Simulation summary

With rMS-RPBEl, we obtain for Hf_Ca in CaY3 (P63/mmc) (on 1 of 6 sublattice sites) (remark: doubtful: it includes the strain energy of another functional's geometry) an energy of substitution of -0.12 eV.